First-principles data

formula	symmetry	method	result
orthorhombic Na1 P2 Pd4	Cmmm, No. 65	r2SCAN+rVV10	net spin moment 0.00 μ_B/atom
orthorhombic Ca1 F7 Rh1	Imma, No. 74	r²SCAN	volume per atom 17.3 Å^3/atom